First-principles data

Mg$_3$TiRh$_4$ [R$\bar{3}$m, rhombohedral], neutral antisite Rh on the Ti sublattice, supercell size: 32 atoms
functional: BLYP
D(E) averaged from about 0.4 eV below to about 0.4 eV above E$_F$: 0.562 states/eV per atom

Ba$_3$Ta$_2$O$_7$ [I4/mmm, tetragonal], neutral Ta vacancy, supercell size: 24 atoms
functional: LDA
D(E) averaged from about 0.4 eV below to about 0.4 eV above E$_F$: 0.364 states/eV per atom

Sc5Co2Au [Fmmm], neutral Au-on-Sc antisite (site 3 of 3), 32-atom cell
functional: HISS
D(E) averaged from about 0.4 eV below to about 0.4 eV above E$_F$: 0.549 states/eV per atom

CaAg$_2$Ga$_2$ [I4/mmm, tetragonal], Cd at the Ga position, 1/18 substitution
functional: r²SCAN+SOC
D(E) averaged from about 0.4 eV below to about 0.4 eV above E$_F$: 0.465 states/eV per atom

hexagonal ZrO [P$\bar{6}$2m, hexagonal], K at the Zr position (6-fold site), 1/18 substitution
functional: GGA-PBEsol
D(E) averaged from about 0.4 eV below to about 0.4 eV above E$_F$: 0.242 states/eV per atom

ordered BaPt$_3$Sn$_{0.5}$Ge$_{0.5}$ [C2/m, monoclinic], neutral antisite Ge on the Pt sublattice (site 2 of 2), supercell size: 30 atoms
functional: optB88-vdW
D(E) averaged from about 0.4 eV below to about 0.4 eV above E$_F$: 0.404 states/eV per atom

GdAgCu$_4$ [F$\bar{4}$3m, cubic]
functional: GGA-PBEsol
D(E) averaged from about 0.4 eV below to about 0.4 eV above E$_F$: 0.501 states/eV per atom
spin polarization ratio near the Fermi energy: -10.77 %
largest single-site spin moment (m$_{max}$): 7.014 μ_B

TiNb$_2$Ru$_4$Al [R$\bar{3}$m, rhombohedral], neutral Ru vacancy (next to 3 Al, 4 Nb and 1 Ti), supercell size: 32 atoms
functional: r²SCAN
D(E) averaged from about 0.4 eV below to about 0.4 eV above E$_F$: 0.342 states/eV per atom

θ-TaN [P-6m2], Rh substituting for Ta, 1 in 18
functional: HSE06
D(E) averaged from about 0.4 eV below to about 0.4 eV above E$_F$: 0.049 states/eV per atom

YPdGa2Al4 [P4/mmm], neutral Al-on-Y antisite, 32-atom cell
functional: TM
D(E) averaged from about 0.4 eV below to about 0.4 eV above E$_F$: 0.273 states/eV per atom

Co$_3$Ni$_2$Cu$_3$ [R3m, rhombohedral], Mn at the Co position (next to 9 Co and 3 Cu), 8.33% Mn doping
functional: N12
D(E) averaged from about 0.4 eV below to about 0.4 eV above E$_F$: 1.076 states/eV per atom
spin polarization ratio near the Fermi energy: -35.29 %
net μ$_{spin}$ per cell: 20.03 μ_B
largest single-site spin moment (m$_{max}$): 2.580 μ_B

Ni15SiAl16 [Fm-3m]
functional: GGA-PBEsol
D(E) averaged from about 0.4 eV below to about 0.4 eV above E$_F$: 0.372 states/eV per atom